[PET-OMat-S (machine-learned potential)] Al2PSb in P-4m2: formation energy from the elements = -0.32 eV/atom
[SevenNet-l3i5 (machine-learned potential)] Pd5CuSn6 in P-3m1: formation energy from the elements = -0.42 eV/atom